Simulation summary

Within HSE06-D3(BJ)//r²SCAN+rVV10, the reaction N-H* + Hf(NO3)4 → N-Hf(NO3)3* + HNO3 at a full inhibitor layer of acetylacetone (enol) (bound by Hacac + NH2* → C5H7O2* + NH3; 3.4 per nm²), less one molecule per cell, on NH₂/NH-terminated amorphous Si₃N₄ (4.3 NH₂/nm², 4.3 NH/nm²) (1.16 nm² supercell) (remark: not checked against measurements; its edge-sharing tetrahedra may be unusually reactive; one patch of a glass that a learned potential made; the slab has a lower form) is found to have a reaction energy from the separated reactants to the separated products of 0.90 eV.
Within binary-encounter-Bethe (BEB) theory on Hartree-Fock orbitals with an ωB97M-V threshold, gaseous Hnacnac (name: N,N'-dimethyl-2,4-pentanediimine (enamine)) (remark: not checked against measurements) is found to have a total EI cross section (50 eV) of 20.3 Å², a total EI cross section (70 eV) of 21.7 Å², a total EI cross section (100 eV) of 21.2 Å², a total EI cross section (200 eV) of 16.9 Å², a total EI cross section (500 eV) of 9.94 Å² and a total EI cross section (1000 eV) of 6.03 Å².